Computed values

At the LDA against the same mixture relaxed again level, MgPd2Sb (space group Fm-3m) (compare: mixture) shows a LDA decomposition energy (compound minus competing-phase mixture) of 13 meV per atom.
At the LDA against the same mixture relaxed again level, Ba(BF4)F (space group Pmn21) (compare: mixture) shows a LDA decomposition energy (compound minus competing-phase mixture) of -5 meV per atom.
At the LDA against the same mixture relaxed again level, Ti2Rh5Al (space group Pbam) (compare: mixture) shows a LDA decomposition energy (compound minus competing-phase mixture) of -40 meV per atom.
At the LDA against the same mixture relaxed again level, eta-carbide Nb3Cr3C (compare: mixture) shows a LDA decomposition energy (compound minus competing-phase mixture) of 30 meV per atom.